compound  case  theory  remark  result
Sn_6 cluster on the bare buckled-dimer Si(100) surface in its p(2×2) cell  lowest form found, unreacted with the surface  PBEsol  the same calculation in r2SCAN+rVV10 missed its lab check; may include a change of the surface itself; a larger cell may hold a lower, longer shape; the flat form isn't level  binding energy per atom against isolated adatoms (positive if bound) 0.32 eV; energy to detach one atom as an isolated adatom -0.05 eV
single gas-phase pair of neutral C and Re atoms  lowest electronic state found, relative to the separate atoms  scalar-relativistic PBE0  not checked against measurements; lacks spin-orbit coupling, which matters here  interaction energy (0.8 Å apart) 124.0 eV; interaction energy (0.9 Å apart) 70.28 eV; interaction energy (1 Å apart) 38.43 eV; interaction energy (1.1 Å apart) 19.42 eV; interaction energy (1.2 Å apart) 8.050 eV; interaction energy (1.3 Å apart) 1.271 eV
interstitial O in a stack of monoclinic HfO<sub>2</sub>(010) sandwiched between TiN(001) electrodes  2.1 Å from the electrode's outer plane at interface 1, 9.4×10¹³ per cm²  HSE06  one site in one model; the defect moves or rebonds away from this site; includes another atom's leaving its site  number of Bader electrons that the electrode gains from the defect -0.91; Bader charge of the O atom -1.36 e
glassy Ga<sub>2</sub>O<sub>3</sub>  Ga atom (bonded to 5 O at 1.88 to 1.98 Å), defect-free, quenched sample 1  HSE06 on r2SCAN geometries  such values missed their lab check; a learned potential made the glass; the sign means little, as η is near 1  quadrupole coupling C_Q of ⁷¹Ga -18.7 MHz
a free-standing (010) film of 12 cation layers cut from polar orthorhombic (Pca21) Hf0.5Zr0.5O2  polar axis c, Hf and Zr in alternate planes, bare  r2SCAN+rVV10  not checked against measurements  spacing between cation layers 1 and 2 (counted from the surface, mean of both faces) 2.264 Å; spacing between cation layers 2 and 3 (counted from the surface, mean of both faces) 2.701 Å; spacing between cation layers 3 and 4 (counted from the surface, mean of both faces) 2.334 Å; spacing between cation layers 4 and 5 (counted from the surface, mean of both faces) 2.695 Å; spacing between cation layers 5 and 6 (counted from the surface, mean of both faces) 2.341 Å; spacing between cation layers 6 and 7 (counted from the surface, mean of both faces) 2.694 Å
EtNH2 adsorbed on bare Ge(100), with buckled dimers (p(2×2))  coverage 0.78 per nm², intact  r2SCAN+rVV10  -  deformation energy of the surface 0.11 eV; deformation energy of the adsorbate 0.03 eV; interaction energy of the deformed adsorbate and surface -1.72 eV; nonlocal dispersion term of the adsorption energy -0.25 eV
dissociative electron attachment to gas-phase RuBr<sub>4</sub> yielding Br⁻ and RuBr<sub>3</sub>  -  ωB97M-V//ωB97X-D3(BJ)  not checked against measurements  thermochemical threshold energy at 0 K -1.35 eV
gaseous NiCp2  name: bis(cyclopentadienyl)nickel  ωB97M-V//ωB97X-D3(BJ)  may be wrong, to judge by measurements  vertical ionization energy 6.92 eV